diffusion of the Al vacancy along the coincidence interface of Al3Sc(111) with N-terminated wurtzite AlN(000-1), 4:13 heterointerface supercell, azimuthal angle 13.9°, misfit strain of 3.2% and 3.2% accommodated in AlN / PBEsol (remark: the same calculation in r2SCAN missed its lab check; an idealized interface) / segregation energy referenced to the identical defect in bulk Al3Sc (negative values favor segregation): -0.76 eV
diffusion of the pair of substitutional Ru and a vacancy on Al sites along the Σ3 (112)[1-10] symmetric tilt grain boundary in L12 Al3Sc / r²SCAN (remark: not checked against measurements) / segregation energy referenced to the identical defect in bulk Al3Sc (negative values favor segregation): -0.63 eV